1. TiHf2S6, 2D sheet: HSE06 calculated band-gap energy 1.37 eV
2. TiZrSr2O6 (I4/m): WC calculated band-gap energy 2.65 eV
3. FePtNi4 (P3m1), +1% biaxial strain in the (0001) plane: PBE calculated band-gap energy 0.00 eV
4. Sn3CdO4 (P4mm): r²SCAN+rVV10 calculated band-gap energy 0.39 eV
5. GeBiGa3Te7 (P3m1), using the GeBiSb3Te7 cell parameters: r²SCAN+rVV10 calculated band-gap energy 0.00 eV
6. Al3LuC3 (P63/mmc): r2SCAN calculated band-gap energy 0.28 eV
7. HgPbSSe (R3m), at p = 1 GPa: HSE06@PBE calculated band-gap energy 0.88 eV
8. Ti3Si3N8 (P-6): HSE03 calculated band-gap energy 2.85 eV
9. epsilon-Ag3Sn (Pmmn): PBE calculated band-gap energy 0.00 eV [experiment: band gap 0 eV (a metal, no gap)]
10. MoW3S4Se4 (Cm): PW91 calculated band-gap energy 0.83 eV
11. orthorhombic ZnSiN2 (Pna21), -1% uniaxial strain parallel to [010]: vdW-DF-cx calculated band-gap energy 3.69 eV
12. WRuO5 (I4mm): rSCAN calculated band-gap energy 0.00 eV